When the surface reaction ZrBr$_{4}$* → ZrBr$_{3}$* + Br* on aluminum-terminated D023-ZrAl$_{3}$(110) is calculated with harmonic transition-state theory on rev-vdW-DF2 (remark: this method missed its lab check on barriers), the log10 of the forward rate constant in s⁻¹ (200 °C) is 4.7, the log10 of the forward rate constant in s⁻¹ (300 °C) is 6.1, the log10 of the forward rate constant in s⁻¹ (400 °C) is 7.2, the log10 of the backward rate constant in s⁻¹ (300 °C, per site at unit coverages) is 8.3 and the log10 of the reaction probability per collision from the gas (300 °C) is 0.0. We ran harmonic transition-state theory on r²SCAN+rVV10//rev-vdW-DF2 on the reaction H2O* → OH* + H* on Mo(110) precovered with 8.9 Cl per nm² (1.12 nm² cell) (remark: the same calculation in rev-vdW-DF2 missed its lab check on clean surfaces' barriers; the barrier may be too high, as the path starts above the reactants' lowest state; the layer rearranges into a higher form than its reference, and a lower one may exist) and found that its log10 of the forward rate constant in s⁻¹ (200 °C) is 1.7, its log10 of the forward rate constant in s⁻¹ (300 °C) is 3.1, its log10 of the forward rate constant in s⁻¹ (400 °C) is 4.1 and its log10 of the reaction probability per collision from the gas (300 °C, if the layer doesn't block it) is -8.6. When the elementary step CCCH$_{2}$CH$_{2}$C(O)O* + O* → CCCH$_{2}$CHC(O)O* + OH* on Ir(100) is calculated with harmonic transition-state theory on optB88-vdW//rev-vdW-DF2 (remark: the same calculation in rev-vdW-DF2 missed its lab check on barriers; the barrier may be too low, as DFT didn't follow the whole path), the log10 of the forward rate constant in s⁻¹ (200 °C, per site at unit coverages) is -0.5, the log10 of the forward rate constant in s⁻¹ (300 °C, per site at unit coverages) is 1.7, the log10 of the forward rate constant in s⁻¹ (400 °C, per site at unit coverages) is 3.3 and the log10 of the backward rate constant in s⁻¹ (300 °C, per site at unit coverages) is 3.0. When Hf(NH$_{2}$)F$_{3}$* → Hf(NH$_{2}$)F$_{2}$* + F* on Hf/N-terminated HfN(100) is calculated with harmonic transition-state theory on optB88-vdW//rev-vdW-DF2 (remark: the same calculation in rev-vdW-DF2 missed its lab check on barriers), the log10 of the forward rate constant in s⁻¹ (200 °C) is 0.3, the log10 of the forward rate constant in s⁻¹ (300 °C) is 2.6, the log10 of the forward rate constant in s⁻¹ (400 °C) is 4.2 and the log10 of the backward rate constant in s⁻¹ (300 °C, per site at unit coverages) is 5.8. When the decomposition of adsorbed Al(acac) to adsorbed Al and adsorbed acac on the (100) surface of rhodium (acac: acetylacetonate) is calculated with harmonic transition-state theory on rev-vdW-DF2 (remark: this method missed its lab check on barriers; DFT didn't follow the whole path), the log10 of the forward rate constant in s⁻¹ (200 °C) is 1.6, the log10 of the forward rate constant in s⁻¹ (300 °C) is 3.7, the log10 of the forward rate constant in s⁻¹ (400 °C) is 5.1 and the log10 of the backward rate constant in s⁻¹ (300 °C, per site at unit coverages) is 8.5. When the reaction CCHCHCHC* → CHCHCHC* + C* on Ru/Si-terminated CsCl-type RuSi(110) precovered with 14.4 Si per nm² (lateral cell area: 0.97 nm²) is calculated with harmonic transition-state theory on RPBE//rev-vdW-DF2 (remark: the surface itself rearranges; the barrier may be too high, as the path starts above the reactants' lowest state; the layer rearranges into a higher form than its reference, and a lower one may exist), the log10 of the forward rate constant in s⁻¹ (200 °C) is -5.8, the log10 of the forward rate constant in s⁻¹ (300 °C) is -2.5, the log10 of the forward rate constant in s⁻¹ (400 °C) is -0.2 and the log10 of the backward rate constant in s⁻¹ (300 °C, per site at unit coverages) is 2.6. When WO$_{2}$Cl$_{2}$(ads) → WOCl$_{2}$(ads) + O(ads) on Si-terminated tetragonal WSi$_{2}$(112), N(CH$_{3}$)$_{2}$-precovered at 4.0 nm⁻² (lateral cell area: 1.24 nm²) is calculated with harmonic transition-state theory on rev-vdW-DF2 (remark: this method missed its lab check on clean surfaces' barriers; the surface itself rearranges; the layer rearranges into a higher form than its reference, and a lower one may exist; may be too fast, as any rise to the separated fragments isn't counted), the log10 of the forward rate constant in s⁻¹ (200 °C) is 2.9, the log10 of the forward rate constant in s⁻¹ (300 °C) is 4.6 and the log10 of the forward rate constant in s⁻¹ (400 °C) is 5.9. We ran harmonic transition-state theory on optB88-vdW//rev-vdW-DF2 on *SiFI2 → *SiI2 + *F on the Si/Ti-terminated Ti5Si3(0001) facet (remark: the same calculation in rev-vdW-DF2 missed its lab check on barriers; the program warned about an electronic state; the saddle has no imaginary mode on a rigid slab; the barrier may be too low, as DFT didn't follow the whole path) and found that its log10 of the forward rate constant in s⁻¹ (200 °C) is 6.0, its log10 of the forward rate constant in s⁻¹ (300 °C) is 7.2, its log10 of the forward rate constant in s⁻¹ (400 °C) is 8.0 and its log10 of the backward rate constant in s⁻¹ (300 °C, per site at unit coverages) is -3.7. When the reaction Ni(tmeda)Cl2* → Ni(CH3N(CH3)CH2CHN(CH3)CH3)Cl2* + H* on Ni/Si-terminated NiSi(010) (axes b < a < c) (tmeda: tetramethylethylenediamine) is calculated with harmonic transition-state theory on optB88-vdW//rev-vdW-DF2 (remark: the same calculation in rev-vdW-DF2 missed its lab check on barriers; the surface itself rearranges; the path may rise further; a lower path, on which other bonds change too, may exist; it probably has a faster way to split; only an estimate, as no saddle converged; further bonds break past the saddle), the log10 of the forward rate constant in s⁻¹ (200 °C) is -2.3, the log10 of the forward rate constant in s⁻¹ (300 °C) is 0.4, the log10 of the forward rate constant in s⁻¹ (400 °C) is 2.3, the log10 of the backward rate constant in s⁻¹ (300 °C, per site at unit coverages) is -0.8 and the log10 of the reaction probability per collision from the gas (300 °C) is 0.0. When the fragmentation of surface-bound Al(C$_{2}$H$_{5}$)$_{3}$ into Al(C$_{2}$H$_{5}$)$_{2}$ and C$_{2}$H$_{5}$ adsorbates on Al-terminated Al$_{3}$Ta(110) after preadsorption of 17.9 × 10¹⁴ Ta atoms/cm² (lateral cell area: 1.4 nm²) is calculated with harmonic transition-state theory on optB88-vdW//rev-vdW-DF2 (remark: the same calculation in rev-vdW-DF2 missed its lab check on clean surfaces' barriers; an adsorbed state may be short-lived; it may split as it lands; no saddle, as the path falls straight to the products; may be too fast, as any rise to the separated fragments isn't counted), the log10 of the forward rate constant in s⁻¹ (200 °C) is 13.0, the log10 of the forward rate constant in s⁻¹ (300 °C) is 13.1 and the log10 of the forward rate constant in s⁻¹ (400 °C) is 13.1. We ran harmonic transition-state theory on r²SCAN+rVV10//rev-vdW-DF2 on the reaction Ru(cymene)(chd)* → Ru(cyclo[C(CH(CH3)2)CHCHC(CH2)CHCH])(chd)* + H* on Ru(0001) precovered with 7.5 O per nm² (1.59 nm² cell, chd: 1,3-cyclohexadiene, cymene: p-cymene) (remark: the same calculation in rev-vdW-DF2 missed its lab check on clean surfaces' barriers; includes a transfer of charge that depends on the cell, and is probably overstated; may be too fast, as any rise to the separated fragments isn't counted) and found that its log10 of the forward rate constant in s⁻¹ (200 °C) is 8.0, its log10 of the forward rate constant in s⁻¹ (300 °C) is 8.8 and its log10 of the forward rate constant in s⁻¹ (400 °C) is 9.3. We ran harmonic transition-state theory on RPBE//rev-vdW-DF2 on the reaction NiCp2* → Ni(cyclo[CCHCHCHCH])(Cp)* + H* on Al-terminated Ni2Al3(10-11) and found that its log10 of the forward rate constant in s⁻¹ (200 °C) is 0.0, its log10 of the forward rate constant in s⁻¹ (300 °C) is 2.3, its log10 of the forward rate constant in s⁻¹ (400 °C) is 4.0, its log10 of the backward rate constant in s⁻¹ (300 °C, per site at unit coverages) is -14.6 and its log10 of the reaction probability per collision from the gas (300 °C) is -8.8. When cyclo[CCHCHCHCHCH]* + * → cyclo[CCCHCHCHCH]* + H* over Pt(111) is calculated with harmonic transition-state theory on r²SCAN+rVV10//rev-vdW-DF2 (remark: the same calculation in rev-vdW-DF2 missed its lab check on barriers), the log10 of the forward rate constant in s⁻¹ (200 °C) is 4.6, the log10 of the forward rate constant in s⁻¹ (300 °C) is 6.4, the log10 of the forward rate constant in s⁻¹ (400 °C) is 7.7 and the log10 of the backward rate constant in s⁻¹ (300 °C, per site at unit coverages) is 5.3. When the reaction Ni(tmeda)Cl* → Ni(tmeda)* + Cl* on Al-terminated NiAl(100) (tmeda: tetramethylethylenediamine) is calculated with harmonic transition-state theory on RPBE//rev-vdW-DF2, the log10 of the forward rate constant in s⁻¹ (200 °C) is 10.9, the log10 of the forward rate constant in s⁻¹ (300 °C) is 11.2, the log10 of the forward rate constant in s⁻¹ (400 °C) is 11.4 and the log10 of the backward rate constant in s⁻¹ (300 °C, per site at unit coverages) is 9.7. We ran harmonic transition-state theory on rev-vdW-DF2 on the reaction Mo(N(CH3)2)4* → Mo(N(CH3)2)3* + N(CH3)2* on Mo/Si-terminated tetragonal MoSi2(110) (remark: this method missed its lab check on barriers) and found that its log10 of the forward rate constant in s⁻¹ (200 °C) is 4.0, its log10 of the forward rate constant in s⁻¹ (300 °C) is 6.0, its log10 of the forward rate constant in s⁻¹ (400 °C) is 7.4, its log10 of the backward rate constant in s⁻¹ (300 °C, per site at unit coverages) is -2.3 and its log10 of the reaction probability per collision from the gas (300 °C) is 0.0. We ran harmonic transition-state theory on optB88-vdW//rev-vdW-DF2 on the reaction Al(C2H5)2(dmap)* → Al(C2H5)2* + dmap* on Al/Cu-terminated η2-CuAl(001) (axes b < c < a) (dmap: 1-dimethylamino-2-propoxide) (remark: the same calculation in rev-vdW-DF2 missed its lab check on barriers; no saddle was found on the path) and found that its log10 of the forward rate constant in s⁻¹ (200 °C) is 5.1, its log10 of the forward rate constant in s⁻¹ (300 °C) is 6.8, its log10 of the forward rate constant in s⁻¹ (400 °C) is 8.0, its log10 of the backward rate constant in s⁻¹ (300 °C, per site at unit coverages) is 9.0 and its log10 of the reaction probability per collision from the gas (300 °C) is 0.0. We ran harmonic transition-state theory on optB88-vdW//rev-vdW-DF2 on the reaction Co(iPr-amd)2* → Co(CH3CH(CH3)NC(CH3)NC(CH3)CH3)(iPr-amd)* + H* on Co/Si-terminated CoSi(100) precovered with 5.1 Cl per nm² (1.56 nm² cell, iPr-amd: N,N'-diisopropylacetamidinate) (remark: the same calculation in rev-vdW-DF2 missed its lab check on clean surfaces' barriers; includes a transfer of charge that depends on the cell, and is probably overstated; may be too fast, as any rise to the separated fragments isn't counted) and found that its log10 of the forward rate constant in s⁻¹ (200 °C) is 2.7, its log10 of the forward rate constant in s⁻¹ (300 °C) is 4.2 and its log10 of the forward rate constant in s⁻¹ (400 °C) is 5.3. When the reaction Al(C2H5)2(EtCp)* → Al(C2H5)2* + (EtCp)* on Al/Ir-terminated IrAl(110) is calculated with harmonic transition-state theory on rev-vdW-DF2 (remark: this method missed its lab check on barriers; an adsorbate's ring lies on the surface, and has nearly left its metal), the log10 of the forward rate constant in s⁻¹ (200 °C) is 5.9, the log10 of the forward rate constant in s⁻¹ (300 °C) is 7.2 and the log10 of the forward rate constant in s⁻¹ (400 °C) is 8.2. When the reaction Ru(CO)3* → Ru(CO)2* + CO* on Al/Ru-terminated RuAl(110) is calculated with harmonic transition-state theory on optB88-vdW//rev-vdW-DF2 (remark: the same calculation in rev-vdW-DF2 missed its lab check on barriers), the log10 of the forward rate constant in s⁻¹ (200 °C) is 12.2, the log10 of the forward rate constant in s⁻¹ (300 °C) is 12.3, the log10 of the forward rate constant in s⁻¹ (400 °C) is 12.4 and the log10 of the backward rate constant in s⁻¹ (300 °C, per site at unit coverages) is 9.3. We ran harmonic transition-state theory on rev-vdW-DF2 on bond scission in Hf(CH$_{3}$)* yielding Hf(CH$_{2}$)* + H* on Si-terminated HfSi(210) (axes chosen so that b < c < a) (remark: this method missed its lab check on barriers) and found that its log10 of the forward rate constant in s⁻¹ (200 °C) is 3.3, its log10 of the forward rate constant in s⁻¹ (300 °C) is 5.0, its log10 of the forward rate constant in s⁻¹ (400 °C) is 6.2 and its log10 of the backward rate constant in s⁻¹ (300 °C, per site at unit coverages) is 8.2. We ran harmonic transition-state theory on RPBE//rev-vdW-DF2 on the reaction Si2H6* → SiH3SiH2* + H* on Ni-terminated δ-Ni2Si(100) (axes b < a < c) precovered with 5.7 Cl per nm² (1.05 nm² cell) (remark: the layer rearranges into a higher form than its reference, and a lower one may exist; it may split as it lands; the barrier may be too high, as the path starts above the reactants' lowest state; the saddle has no imaginary mode on a rigid slab) and found that its log10 of the forward rate constant in s⁻¹ (200 °C) is 3.6, its log10 of the forward rate constant in s⁻¹ (300 °C) is 5.0 and its log10 of the forward rate constant in s⁻¹ (400 °C) is 6.1. We ran harmonic transition-state theory on r²SCAN+rVV10//rev-vdW-DF2 on the dissociation of MoOCl$_{3}$* into MoOCl$_{2}$* and Cl* on the Si-terminated Mo$_{3}$Si(110) surface precovered with 17.7 Si atoms/nm² (lateral cell area: 1.35 nm²) (remark: the same calculation in rev-vdW-DF2 missed its lab check on clean surfaces' barriers; the surface itself rearranges; an adsorbed state may be short-lived; the layer rearranges into a higher form than its reference, and a lower one may exist; the search may have missed a lower arrangement of the layer; only an estimate, as no saddle converged) and found that its log10 of the forward rate constant in s⁻¹ (200 °C) is 13.0, its log10 of the forward rate constant in s⁻¹ (300 °C) is 13.0 and its log10 of the forward rate constant in s⁻¹ (400 °C) is 12.9. When the reaction CoH(PF3)4* → CoH(PF3)3* + PF3* on Si-terminated CoSi2(111) precovered with 4.7 I per nm² (1.49 nm² cell) is calculated with harmonic transition-state theory on RPBE//rev-vdW-DF2 (remark: only an estimate, as no saddle converged; may be too fast, as any rise to the separated fragments isn't counted; the reactant is unbound in this method, so this means little), the log10 of the forward rate constant in s⁻¹ (200 °C) is -5.9, the log10 of the forward rate constant in s⁻¹ (300 °C) is -2.4 and the log10 of the forward rate constant in s⁻¹ (400 °C) is 0.1. We ran harmonic transition-state theory on r²SCAN+rVV10//rev-vdW-DF2 on the reaction Rh(CH$_{2}$CHCH$_{2}$)(CO)* → Rh(CO)* + CH$_{2}$CHCH$_{2}$* on Al/Rh-terminated RhAl(110) precovered with 4.9 AlCl per nm² (lateral cell area: 1.01 nm²) (remark: the same calculation in rev-vdW-DF2 missed its lab check on clean surfaces' barriers; an adsorbed state may be short-lived) and found that its log10 of the forward rate constant in s⁻¹ (200 °C) is 7.6, its log10 of the forward rate constant in s⁻¹ (300 °C) is 8.6 and its log10 of the forward rate constant in s⁻¹ (400 °C) is 9.3. When the reaction Ti(CH3CH(CH3)O)2N* → Ti(CH3CH(CH3)O)N* + CH3CH(CH3)O* on N/Ti-terminated TiN(100) is calculated with harmonic transition-state theory on rev-vdW-DF2 (remark: this method missed its lab check on barriers), the log10 of the forward rate constant in s⁻¹ (200 °C) is -6.1, the log10 of the forward rate constant in s⁻¹ (300 °C) is -3.0, the log10 of the forward rate constant in s⁻¹ (400 °C) is -0.7 and the log10 of the backward rate constant in s⁻¹ (300 °C, per site at unit coverages) is 9.2. When the reaction Si3H8* → SiH3SiH2* + SiH3* on Si-terminated MnP-type RhSi(011) (axes b < a < c) precovered with 4.4 PF3 per nm² (lateral cell area: 1.58 nm²) is calculated with harmonic transition-state theory on RPBE//rev-vdW-DF2 (remark: it may split as it lands; only an estimate, as no saddle converged; the reactant is unbound in this method, so this means little), the log10 of the forward rate constant in s⁻¹ (200 °C) is -3.5, the log10 of the forward rate constant in s⁻¹ (300 °C) is -0.9 and the log10 of the forward rate constant in s⁻¹ (400 °C) is 0.9.